Computed values

At the GGA-PBE level, hexagonal LiInO2 (lithium indium oxide) [P63/mmc] shows a lowest zone-centre optic mode frequency (negative when imaginary) of -94.08 1/cm. According to PBE+D3(BJ), trigonal Hf1 S1 Se3 Zr1 [P3m1] (+1.5% biaxial strain in (0001), no Poisson relaxation) has a lowest zone-centre optic mode frequency (negative when imaginary) of 25.34 1/cm. According to PET-MAD-S 1.6 (machine-learned potential), CuInTe2 [P3m1] has a lowest zone-centre optic mode frequency (negative when imaginary) of 31.50 1/cm. According to GGA-PBE, α-tungsten carbide (under biaxial strain of +1% in the (0001) plane) has a lowest zone-centre optic mode frequency (negative when imaginary) of 557.4 1/cm. At the MACE-MPA-0 (machine-learned potential) level, Na2TaNbO6 [C2] shows a lowest zone-centre optic mode frequency (negative when imaginary) of 29.83 1/cm. At the GGA-PBEsol level, a free-standing 2D crystal of As1 Sb1 Se2 Te1 shows a lowest zone-centre optic mode frequency (negative when imaginary) of 53.28 1/cm. According to GGA-PBEsol, high-pressure rhombohedral KO3Cl has a lowest zone-centre optic mode frequency (negative when imaginary) of 97.54 1/cm, an orientationally averaged electronic relative permittivity εr,∞ of 2.481, a directionally averaged long-wavelength refractive index of 1.575 and a Δn (ne − no) of -0.125. Experiment gives KO3Cl (P21/m) a size of the birefringence of 0.115 (at 589 nm). Experiment gives KO3Cl (monoclinic, P21/m) a refractive index of 1.409 (at 589 nm, lower of two listed indices). According to r2SCAN+D3(BJ)-ATM, LaYAl2O6 [P4/mmm] has a lowest zone-centre optic mode frequency (negative when imaginary) of -61.62 1/cm. According to PET-MAD-S 1.6 (machine-learned potential), tetragonal N4 Sn2 Ti1 [I-42d] has a lowest zone-centre optic mode frequency (negative when imaginary) of 100.8 1/cm. According to r²SCAN, monoclinic ordered Ge0.5Si2.5N4 [Pm] (under biaxial strain of -1.2% in the (100) plane) has a lowest zone-centre optic mode frequency (negative when imaginary) of 160.4 1/cm, an orientationally averaged electronic relative permittivity εr,∞ of 4.096 and a directionally averaged long-wavelength refractive index of 2.024. At the PET-OMat-S (machine-learned potential) level, rhombohedral Au1 O2 Sb1 [R-3m] shows a lowest zone-centre optic mode frequency (negative when imaginary) of -84.94 1/cm. At the LDA level, trigonal B1 Cu1 Se2 [P3m1] shows a lowest zone-centre optic mode frequency (negative when imaginary) of 66.98 1/cm. According to SevenNet-l3i5 (machine-learned potential), rhombohedral Co1 Ge4 Ni1 [R-3m] has a lowest zone-centre optic mode frequency (negative when imaginary) of 50.58 1/cm. At the GGA-PBEsol level, trigonal ordered ZnS0.75Te0.25 [P3m1] shows a lowest zone-centre optic mode frequency (negative when imaginary) of 33.96 1/cm. According to MACE-MPA-0 (machine-learned potential), tetragonal Ca2 O6 Ru1 Ta1 [P4/mmm] has a lowest zone-centre optic mode frequency (negative when imaginary) of -104.2 1/cm. At the GGA-PBEsol level, cubic Ga1 In1 Li1 Pt1 [F-43m] (lattice parameters set to LiPtAgGa values) shows a lowest zone-centre optic mode frequency (negative when imaginary) of 142.9 1/cm. At the GGA-PBEsol level, tetragonal ordered Hf0.5Ti0.5N [P4/mmm] (under biaxial strain of +1% in the (001) plane) shows a lowest zone-centre optic mode frequency (negative when imaginary) of 203.0 1/cm. According to GGA-PBEsol, zinc-blende ZnS [F-43m] (+0.8% biaxial strain in the (001) plane) has a lowest zone-centre optic mode frequency (negative when imaginary) of 276.0 1/cm, an orientationally averaged electronic relative permittivity εr,∞ of 6.069, a directionally averaged long-wavelength refractive index of 2.464 and a Δn (ne − no) of -0.014. Experimentally, unstrained ZnS (wurtzite, P63mc) has a size of the birefringence of 0.02. Experimentally, unstrained ZnS (zincblende, F-43m) has an electronic permittivity of 5. Experimentally, unstrained ZnS (β, cubic, F-43m) has a refractive index of 2.368 (single crystal, at 589 nm). According to GGA-PBE, orthorhombic ordered Si0.5Sn0.5 [Pmma] (+1.5% biaxial strain in (001), no Poisson relaxation) has a lowest zone-centre optic mode frequency (negative when imaginary) of 65.99 1/cm. According to SevenNet-0 (machine-learned potential), Ni3Si [Pm-3m] (on the lattice of Ni3Ge) has a lowest zone-centre optic mode frequency (negative when imaginary) of 109.7 1/cm. At the GGA-PBEsol level, monoclinic BaS2 (barium disulfide) [C2/c] (+3% biaxial strain in (001), no Poisson relaxation) shows a lowest zone-centre optic mode frequency (negative when imaginary) of 64.80 1/cm, an orientationally averaged electronic relative permittivity εr,∞ of 5.100 and a directionally averaged long-wavelength refractive index of 2.258. According to GGA-PBEsol, orthorhombic Cd1 Hg1 Se3 Zn1 [Imm2] has a lowest zone-centre optic mode frequency (negative when imaginary) of 27.62 1/cm. According to GGA-PBEsol, willemite-II silicon nitride (under biaxial strain of -1.5% in the (110) plane) has a lowest zone-centre optic mode frequency (negative when imaginary) of 268.5 1/cm, an orientationally averaged electronic relative permittivity εr,∞ of 4.706 and a directionally averaged long-wavelength refractive index of 2.169. In the lab, unstrained Si3N4 (amorphous) shows an electronic permittivity of 4.2 and a refractive index of 2.02 (at 633 nm). At the MACE-MPA-0 (machine-learned potential) level, orthorhombic Ag3 Au2 In3 [Pmm2] shows a lowest zone-centre optic mode frequency (negative when imaginary) of 22.08 1/cm. According to PET-OMAD-S (machine-learned potential), CsCl-type CsBr [Pm-3m] (+2.4% biaxial strain in the (110) plane) has a lowest zone-centre optic mode frequency (negative when imaginary) of 51.29 1/cm. According to SevenNet-0+D3(BJ) (machine-learned potential), hexagonal Mo1 Se1 Te1 [P-6m2] (under biaxial strain of -2.25% in the (0001) plane) has a lowest zone-centre optic mode frequency (negative when imaginary) of 18.98 1/cm. According to PET-MAD-S 1.6 (machine-learned potential), hexagonal Ge3 P4 [P63/m] has a lowest zone-centre optic mode frequency (negative when imaginary) of -125.0 1/cm. According to GGA-PBE, C15 LaNi2 has a lowest zone-centre optic mode frequency (negative when imaginary) of 97.20 1/cm. According to GGA-PBE, HfZrO4 [P-4m2] (-0.5% biaxial strain in the (001) plane) has a lowest zone-centre optic mode frequency (negative when imaginary) of 68.61 1/cm. At the PET-OMat-S (machine-learned potential) level, trigonal Cd1 N1 Sb1 Ti1 [P3m1] shows a lowest zone-centre optic mode frequency (negative when imaginary) of 55.16 1/cm. At the optB88-vdW level, trigonal PtS2 (platinum disulfide) [P-3m1] (+3% [1-100] uniaxial strain, lateral dimensions fixed) shows a lowest zone-centre optic mode frequency (negative when imaginary) of 276.2 1/cm. According to PET-MAD-S 1.6 (machine-learned potential), hexagonal Ga2 Li1 [P6/mmm] has a lowest zone-centre optic mode frequency (negative when imaginary) of 79.30 1/cm.